Compound; Space group; Case; Method; Remark; Result
bare Ru(0001) slab; -; "C atom (in C14H18Ru; bonded to 3 H and C; one of 2 alike) of reacted Ru(EtCp)2 (rearranged), 0.99 nm⁻² coverage"; r²SCAN ΔSCF on r²SCAN+rVV10 geometries; "not checked against measurements; other products may be lower; the hole is probably overscreened in this small cell; a charge-transfer final state, so the main line may lie higher"; "core-level C 1s binding-energy shift (relative to C bonded to 3 H and C in gaseous Ru(EtCp)2, after adding the adsorbate-free surface's work function) 0.17 eV; final-state (screening) part of the C 1s shift (relative to C bonded to 3 H and C in gaseous Ru(EtCp)2, after adding the adsorbate-free surface's work function) -1.31 eV"
α-cristobalite SiO2(101) slab bearing 4.9 single silanols (≡Si-OH) per square nanometer of surface; -; band of the O-H stretch of weakly hydrogen-bonded OH bonded to Hf and Si (one mode per cell) at the reacting site after the step Al-O-H* + HfCl4 → Al-O-HfCl3* + HCl (earlier: AlMe3 monomer binds at O-H and loses Me as CH4, then H2O replaces the grafted group's Me with OH, releasing CH4 (twice)), cell area 1.6 nm²; r²SCAN+rVV10; "such values missed their lab check in r2SCAN+rVV10; the product may have lower forms"; "harmonic wavenumber 3493 cm⁻¹; harmonic band position after H → D exchange 2543 cm⁻¹"
rhombohedral Bi2Se3; R-3m; As on Se's site, on the 6c site with 3 Bi neighbours at a mean 2.85 Å, in the growth that favours it most, with chemical potentials relative to the elements of 0 eV for As and -0.67 eV for Se; r²SCAN+rVV10 with HSE06 band edges; "an unsure finite-size correction; not checked against measurements"; formation energy at the VBM for charge state +5 0.23 eV
H-terminated Si(110) (one H per surface Si atom); -; etch step F2(g) → F (on the site's neighbour Si) + F (on the site's own Si), with the surface's Si-Si (the named bond) parted (the first reaction of F2 near the Si-Si chain bond of (*Si)(*SiH)2SiH), 1.25 nm² surface cell; RPBE//r²SCAN+rVV10; "not checked against measurements; a state is metallic, and so sensitive to the k-mesh; a state may be no true minimum; a structure isn't fully relaxed"; ΔE_ads prior to reaction (< 0 when bound) -0.03 eV
wurtzite AlN; -; nitrogen interstitial (N_i), total spin moment of 1 μB in the +2 charge state and 2 μB in the +1 charge state; DD-r²SCAN; -; "(2+/+) double donor level above the valence band 0.82 eV; (2+/+) double donor level below the conduction band 5.83 eV"
amorphous In-Ga-Zn oxide (In:Ga:Zn = 2:1:2); -; "O atom (bonded to 1 Ga and 3 Zn; 2.62 Å from the defect) at an O vacancy (charge +2; the missing O was bonded to 1 In and 3 Zn; nearest metals Zn at 1.9 Å, Zn at 2.4 Å, Zn at 2.4 Å, In at 2.6 Å and Zn at 3.1 Å)"; r2SCAN; "not checked against measurements; a learned potential made the glass; without the cell's charged background, about 0.2 eV higher per unit of positive charge; with the core hole its sign may differ"; "initial-state chemical shift of the O 1s binding energy from its mean in the defect-free film 0.41 eV; initial-state O 1s core-level shift (CLS) from the same atom's binding energy in the pristine structure 0.36 eV"
interstitial carbon near the interfaces of SiO2 with the two polar faces of 4H-SiC (model 3); -; 0.6 Å into the amorphous SiO2 from interface 2, the C face, (000-1), of 4H-SiC against SiO2, bonded to 1 C + 1 O at charge +2, bonded to 1 C + 1 H + 2 Si at charge -2, Fermi level at the VBM of 4H-SiC, against graphite; r2SCAN; "one site in one model; includes a wider rearrangement of the stack; not converged with the cell's size; not checked against measurements"; formation energy of the defect with charge q = +2 2.37 eV
vacuum-separated ZrO2 (011) slab containing 8 cation planes and constructed from the non-centrosymmetric orthorhombic structure (space group Pca2_1); -; bulk polarization along c, pristine surfaces; one-shot HSE06 on r²SCAN+rVV10 orbitals and geometries; "not checked against measurements; includes the effect of the field from its faces' net charge; it may have no barrier to the lower form; only metastable"; "slab energy in excess of the bulk crystal divided by the total area of both surfaces 1.567 J/m²; energy with respect to the bulk monoclinic (P21/c) phase 525.0 meV per cation"